Simulation summary

beta-TeO3, +0.8% [0001] uniaxial strain / r2SCAN+D3(BJ) / E_strained − E_unstrained: 0.495 meV per atom / axial stress under uniaxial loading (tensile positive): 1.823 GPa
Mg6SeTe5 in R3, +1% (10-10) biaxial strain / PBEsol / E_strained − E_unstrained: 1.050 meV per atom / average in-plane stress (σxx + σyy)/2 (tensile > 0): 0.532 GPa
Ga5AlP2As4 in R3, +3.6% [1-100] uniaxial strain / GFN1-xTB (tight binding) / E_strained − E_unstrained: 7.437 meV per atom / axial stress under uniaxial loading (tensile positive): 2.815 GPa
KAsF4 in C2, -0.75% (001) biaxial strain / r2SCAN / E_strained − E_unstrained: 0.187 meV per atom / average in-plane stress (σxx + σyy)/2 (tensile > 0): -0.239 GPa
scheelite-type CaMoO4 in I4_1/a, +2% (110) biaxial strain / LDA / E_strained − E_unstrained: 4.176 meV per atom / average in-plane stress (σxx + σyy)/2 (tensile > 0): 2.758 GPa
kesterite Cu2ZnSnSe4 in I-4, +1% (100) biaxial strain / r2SCAN+rVV10 / E_strained − E_unstrained: 1.012 meV per atom / average in-plane stress (σxx + σyy)/2 (tensile > 0): 0.707 GPa
rhombohedral BN, (0001) in-plane biaxial strain of +2%, no out-of-plane cell relaxation / GFN1-xTB (tight binding) / E_strained − E_unstrained: 23.43 meV per atom / average in-plane stress (σxx + σyy)/2 (tensile > 0): 19.32 GPa
4H-Ag in P63/mmc, +2% biaxial strain in the (0001) plane, other dimensions held / EAM (force field) / E_strained − E_unstrained: 9.636 meV per atom / average in-plane stress (σxx + σyy)/2 (tensile > 0): 4.255 GPa
KTlPb2Cl6 in R3, +2% (10-10) biaxial strain / LDA / E_strained − E_unstrained: 0.856 meV per atom / average in-plane stress (σxx + σyy)/2 (tensile > 0): 0.250 GPa
fluorite-type SrCl2 in Fm-3m, -4.5% (001) biaxial strain / PET-MAD-S 1.6+D3(BJ) (machine-learned potential) / E_strained − E_unstrained: 33.87 meV per atom / average in-plane stress (σxx + σyy)/2 (tensile > 0): -4.584 GPa
K2NiF4-type Ca2SiO4, sheared by +1.5% between the [001] and [100] axes / r2SCAN / E_strained − E_unstrained: 0.827 meV per atom / shearing stress: 1.670 GPa
SnGe3Se3Te in Pm, -2.4% (001) biaxial strain / r2SCAN+rVV10 / E_strained − E_unstrained: 8.143 meV per atom / average in-plane stress (σxx + σyy)/2 (tensile > 0): -2.172 GPa